ZnTi4N3 in P63/mmc
functional: r²SCAN
net moment: 0.00 μB/atom